Simulation summary

With DFT-r2SCAN, we obtain for the (11-20) face of Mg<sub>2</sub>Zn<sub>3</sub>S<sub>4</sub>Te in R3m (film thickness 5.9 Å) a γ<sub>surf</sub> of 0.41 J m-2.

With DFT-HSE06, we obtain for the (1 0 0) face of Na<sub>2</sub>TlPS<sub>4</sub> in I-42m (film thickness 7.0 Å) a γ<sub>surf</sub> of 0.24 J m-2.

With MACE-MPA-0 (machine-learned potential), we obtain for the (1 1 0) face of NiAu<sub>4</sub> in I4/m (film thickness 8.9 Å) a γ<sub>surf</sub> of 1.00 J m-2.

With DFT (LDA), we obtain for the (1 1 0) face of MnFeAs in F-43m (film thickness 9.6 Å) (remark: doubtful: it includes the strain energy of another functional's geometry) a γ<sub>surf</sub> of 2.06 J m-2.

With PET-MAD-S 1.6 (machine-learned potential), we obtain for the (10-10) face of ZrRh<sub>3</sub>Zn<sub>2</sub> in P-3m1 (film thickness 11.3 Å) a γ<sub>surf</sub> of 2.16 J m-2.

Calculations on the (10-10) face of Nb<sub>2</sub>Ru in P-3m1 (film thickness 7.8 Å) with DFT-HSE06 (remark: doubtful: it includes the strain energy of another functional's geometry) yield a γ<sub>surf</sub> of 2.92 J m-2.

With DFT-r2SCAN, we obtain for the (0 1 0) face of Co<sub>2</sub>Ge<sub>3</sub> in C2/c (film thickness 4.9 Å) a γ<sub>surf</sub> of 1.05 J m-2.

With Stillinger-Weber (force field), we obtain for the (11-20) face of Cd<sub>4</sub>ZnSe<sub>5</sub> in R3m (film thickness 8.5 Å) a γ<sub>surf</sub> of 0.79 J m-2.

Calculations on the (1 1 0) face of NbNiAl<sub>2</sub> in P4/mmm (film thickness 4.0 Å) with r2SCAN+rVV10 yield a γ<sub>surf</sub> of 2.08 J m-2.

Calculations on the (100) surface of Na2SrCoO4 in I-4 (14.2 Å film) with DFT-r2SCAN yield a γ<sub>surf</sub> of 0.85 J m-2.

Calculations on the (110) surface of MgZrPdAg in F-43m (18.6 Å film) with EAM (force field) yield a γ<sub>surf</sub> of 1.24 J m-2.

Calculations on the (0 1 0) face of CdHg<sub>2</sub>Te<sub>3</sub> in Cc (film thickness 13.8 Å) with PBEsol+D3 (remark: doubtful: it includes the strain energy of another functional's geometry) yield a γ<sub>surf</sub> of 0.37 J m-2.

With mBEEF, we obtain for the (1 0 0) face of AcZnPO in P4/nmm (film thickness 10.2 Å) (remark: doubtful: it includes the strain energy of another functional's geometry) a γ<sub>surf</sub> of 0.84 J m-2.

Calculations on the (1 0 0) face of BaSr<sub>4</sub>Ca<sub>8</sub> in C2/m (film thickness 18.9 Å) with DFT-PBEsol yield a γ<sub>surf</sub> of 0.53 J m-2.

With WC, we obtain for the (0 0 1) face of AlBiS<sub>2</sub> in P2/c (film thickness 11.8 Å) (remark: doubtful: it includes the strain energy of another functional's geometry) a γ<sub>surf</sub> of 0.46 J m-2.

With DFT-r2SCAN, we obtain for the (10-10) face of Ti<sub>2</sub>CSb in P6<sub>3</sub>/mmc (film thickness 11.1 Å) a γ<sub>surf</sub> of 2.16 J m-2.

Calculations on the (10-11) surface of Pt3Cu2 in R-3m (9.4 Å film) with DFT-PBEsol yield a γ<sub>surf</sub> of 2.19 J m-2.

Calculations on the (1 0 0) face of Hf<sub>2</sub>Ga<sub>2</sub>Al in Fdd2 (film thickness 7.0 Å) with HSE03 (remark: doubtful: it includes the strain energy of another functional's geometry) yield a γ<sub>surf</sub> of 1.77 J m-2.

Calculations on the (11-20) face of TlGeSbBr<sub>6</sub> in P312 (film thickness 7.1 Å) with DFT-r2SCAN yield a γ<sub>surf</sub> of 0.08 J m-2.

With BEEF-vdW, we obtain for the (0001) face of rhombohedral EuOF (film thickness 12.8 Å) (remark: doubtful: it includes the strain energy of another functional's geometry) a γ<sub>surf</sub> of 0.80 J m-2.

With DFT-HSE06, we obtain for the (0 0 1) face of KHg<sub>2</sub>AlS<sub>4</sub> in I222 (film thickness 12.7 Å) a γ<sub>surf</sub> of 0.11 J m-2.

Calculations on the (1 1 0) face of MnP-type IrSi in Pnma (film thickness 7.0 Å) with DFT-HSE06 (remark: doubtful: it includes the strain energy of another functional's geometry) yield a γ<sub>surf</sub> of 2.30 J m-2.

With DFT-HSE06, we obtain for the (1 1 0) face of Mg<sub>4</sub>IrCu in P4/mmm (film thickness 9.1 Å) (remark: doubtful: it includes the strain energy of another functional's geometry) a γ<sub>surf</sub> of 1.28 J m-2.

With DFT-HSE06, we obtain for the (010) surface of Ta3Mo in Immm (4.6 Å film) (remark: doubtful: it includes the strain energy of another functional's geometry) a γ<sub>surf</sub> of 2.83 J m-2.